Computed values

According to MACE-MPA-0 (machine-learned potential), In7N2P4As (R3m) has a volume of 23.8 Å³ per atom.

According to r²SCANh, Hg2Cd3S2Te3 (R3m) has a calculated smallest direct gap of 0.165 eV.

At the hybrid DFT (HSE06) level, ordered In0.25Ga0.75P0.75Sb0.25 (P3m1) ((11-20) biaxial strain, ε = +0.8%) shows a calculated band gap of 0.31 eV.

According to hybrid DFT (HSE06), ordered Ga0.8Al0.2P0.8As0.2 (Imm2) ((010) biaxial strain, ε = -1.6%) has a calculated smallest direct gap of 1.965 eV.

At the r²SCAN+D3(BJ) level, ZnLa2VO6 (R-3) shows a volume of 11.9 Å³ per atom.

According to DFT (PBEsol), Mo (Im-3m) (+1.6% biaxial strain in the (110) plane, other dimensions held) has an electron-phonon coupling constant λ of 0.447 and an electrons' mean free path at 300 K of 11.78 nm. In experiments on Mo (bcc, Im-3m), the electron–phonon coupling constant is 0.41 (by McMillan's formula, Coulomb pseudopotential taken as 0.13).

At the vdW-DF-cx level, CsBrI2 (R-3m) shows a shear modulus (Hill average) of 5.24 GPa, a Young's modulus (Hill average) of 13.67 GPa, an elastic constant C11 of 24.69 GPa, an elastic constant C12 of 8.51 GPa and an elastic constant C13 of -1.72 GPa.

At the DFT-LDA level, OsOI2 (Immm) shows a density of states within about 0.2 eV of the Fermi level of 0.387 states/eV per atom and a mean Fermi velocity of 5.766 10⁵ m/s.